Q: What does PET-OMat-S+D3(BJ) (machine-learned potential) give for trigonal In5BN6 (No. 157)?
A: The second-order elastic constant C44 is 63.03 GPa.